First-principles data

Formula, Space group, Functional, Result
FeNiCu2 intermetallic, R3m, r²SCAN, net magnetic moment 0.00 μB per atom
Ag2ZnAl3 intermetallic, P4/mmm, r²SCAN, absorption of a small sphere in water (400 to 700 nm) 9.2 μm²/μm³; absorption of a small sphere in water (700 to 1350 nm) 1.2 μm²/μm³
HfP2S8, C2/m, r2SCAN+rVV10, energy above hull 89 meV/atom; cohesive energy 4.06 eV/atom; density 3.12 g/cm³; formation energy with spin-orbit coupling -0.565 eV/atom
Mg6Zn5Ga intermetallic, Cmmm, r²SCAN, states at the Fermi level per eV per atom of its element (Zn 3d) 0.005; states at the Fermi level per eV per atom of its element (Ga 4s) 0.071; states at the Fermi level per eV per atom of its element (Ga 4p) 0.44
MnCu6Au12 intermetallic, R-3, r²SCAN, nearest neighbours (Cu–Au) 2.68 Å; nearest neighbours (Mn–Au) 2.85 Å
NaNdTiO4 (sodium neodymium titanium oxide), P4/nmm, r2SCAN shifted to the HSE06 gap, refractive index at 589 nm (across c) 2.02; refractive index at 589 nm (along c) 2.08
La4Co3MnO12 (lanthanum cobalt manganese oxide), P-1, r2SCAN+U, elastic constant (C11) 285 GPa; elastic constant (C12) 120 GPa; elastic constant (C13) 133 GPa; elastic constant (C22) 241 GPa; elastic constant (C23) 94.1 GPa; elastic constant (C33) 257 GPa
VGaAl intermetallic, I4/mmm, r²SCAN, unscreened plasma energy of free electrons 4.27 eV; least unscreened plasma energy over polarisations 2.06 eV; lowest plasmon 17.35 eV; sunlight absorbed by an opaque piece 46 %; daylight through a 10 nm film 24 %; width of hyperbolic range 0.00 eV
InAlSb2, I-42d, r2SCAN+SOC, r2SCAN gap with the coupling 0.90 eV
Rb2Mn(SO4)2·6H2O, P21/c, r2SCAN+U, bulk modulus 25 GPa
Ti2RuPdSb2 (titanium ruthenium palladium antimonide), I-42d, r²SCAN, formation energy -0.73 eV per atom
Y3MgPd4 intermetallic, P4/mmm, r²SCAN, resistivity times mean free path along worst axis 13.2 ×10⁻¹⁶ Ω m²
Ti5Ta2Nb2 intermetallic, P-1, r²SCAN, states at the Fermi level 1.27 per eV per atom
Sr3Zn2Ge3, Cmcm, r²SCAN, mean Bader charge (Sr) 1.32 e; mean Bader charge (Zn) -0.14 e; mean Bader charge (Ge) -1.23 e
CsRb2PuCl5 (cesium rubidium plutonium chloride), Immm, r2SCAN+rVV10, formation energy -2.25 eV per atom
HfZr3, Imm2, r²SCAN, field gradient Vzz (Hf) 10.3 ×10²¹ V/m²; field gradient's asymmetry (Hf) 0.06; quadrupole coupling size (Hf) 838 MHz; highest NQR line (Hf) 179 MHz
Ti4C3P, P6_3/mmc, r²SCAN, absorption of a small sphere in water (400 to 700 nm) 13 μm²/μm³; absorption of a small sphere in water (700 to 1350 nm) 5.0 μm²/μm³
Nb3Pd2Cu, P4/mmm, r²SCAN, plasma frequency 5.88 eV; rms Fermi velocity 5.73 ×10⁵ m/s; resistivity times mean free path 8.71 ×10⁻¹⁶ Ω m²; lowest plasma frequency 4.95 eV; highest plasma frequency 6.29 eV; resistivity times mean free path along best axis 7.51 ×10⁻¹⁶ Ω m²
Li2AgCaF8 (lithium silver calcium fluoride), C2/m, r²SCAN, hole mass (along a) 3.7 m_e; hole mass (along b) 29 m_e; hole mass (along c) 38 m_e
CaAgSi (calcium silver silicide), P-6m2, r²SCAN, width of hyperbolic range 0.21 eV; mean interband ε2 from 800 to 2500 nm 13
ZnSb2H4F16, P-1, r2SCAN+SOC, r2SCAN gap with the coupling 5.50 eV
Ra4Cu2O4IBr, P2/m, r2SCAN+rVV10, energy above hull 6 meV/atom; cohesive energy 4.54 eV/atom; density 6.27 g/cm³; formation energy with spin-orbit coupling -2.097 eV/atom
MnCuGaAl, Pmmm, r²SCAN, width of hyperbolic range 0.00 eV; mean interband ε2 from 800 to 2500 nm 17
Sr3Zn2Ga9 intermetallic, Immm, r²SCAN, mean Bader charge (Sr) 1.31 e; mean Bader charge (Zn) -0.13 e; mean Bader charge (Ga) -0.41 e
NaCo2FeF8, Cmmm, r2SCAN+U, distance to the next valence band of its spin 0.00 eV
DyCd, Pm-3m, r²SCAN, absorption of a small sphere in water (400 to 700 nm) 18 μm²/μm³; absorption of a small sphere in water (700 to 1350 nm) 6.2 μm²/μm³
(NH4)2Mn(H2P2O7)2·2H2O, P-1, r2SCAN+U+rVV10, mean Bader charge (N) -1.18 e; mean Bader charge (H) 0.58 e; mean Bader charge (Mn) 1.62 e; mean Bader charge (P) 3.87 e; mean Bader charge (O) -1.51 e
Au2PdIn intermetallic, F-43m, r²SCAN, reflectance (450 nm) 33 %; reflectance (550 nm) 52 %; reflectance (633 nm) 80 %; reflectance (650 nm) 87 %
K2CdPt2O6 (potassium cadmium platinum oxide), C2/m, r²SCAN, mean Bader charge (K) 0.86 e; mean Bader charge (Cd) 1.28 e; mean Bader charge (Pt) 1.51 e; mean Bader charge (O) -1.00 e
Ni2PtZn intermetallic, P4/mmm, r²SCAN, "sizes of spin moments (with spin-orbit coupling, Ni) 0.67 μB; sizes of spin moments (with spin-orbit coupling, Pt) 0.16 μB; net spin moment (with spin-orbit coupling) 1.37 μB per formula unit"
Eu(NH3)2Cl2, C2/m, r2SCAN+rVV10, site moments (Eu) 6.81 μB
CsScSiS4, P2_1/m, r2SCAN+rVV10, distance to the next valence band 0.34 eV